DFT results

gaseous SnH3(SH)⁻, doublet, anion of: trihydrido(sulfanyl)tin | ωB97X-D3(BJ) | largest ∠H–Sn–S 158 deg